According to r2SCAN, silver phosphate (Ag3PO4) (space group #5) has a ΔEf of -1.21 eV per atom. Experiment gives Ag3PO4 (cubic, P-43n) a formation enthalpy of -990 kJ/mol, or -1.28 eV/atom (298 K).
According to r2SCAN, CsCaBi intermetallic (space group #194) has a theoretical electronic band gap of 0.58 eV.
According to r2SCAN, Ti5W3B4N4 (space group #25) has a density ρ of 9.26 g/cm3, an energy above the convex hull of competing phases of 38 meV atom⁻¹, a cohesive energy (E_coh) of 6.94 eV per atom and a total density of states (TDOS) at EF of 0.27 per eV per atom.
At the r2SCAN level, SrMnCoSi2 (space group P4/mmm) shows a volume of 17.7 A^3/atom.
At the r2SCANh level, Li2ZnAl2S5 (lithium zinc aluminum sulfide) (space group #4) shows a ΔEf of -1.41 eV per atom.
At the r2SCAN level, CoPd2Pt2 intermetallic (space group #139) shows a density ρ of 15.30 g/cm3, an energy above the convex hull of competing phases of -2 meV atom⁻¹, a cohesive energy (E_coh) of 4.97 eV per atom and a total density of states (TDOS) at EF of 0.89 per eV per atom.
According to PBE, Ti3B2S2 (space group #187) has a ΔEf of -1.28 eV per atom.
According to DD-RSH-CAM with spin-orbit coupling, Sr3PbI4F4 (space group #99) has a theoretical difference between the lowest direct and fundamental band gaps (E_dir − Eg) in DD-RSH-CAM of 0.00 eV.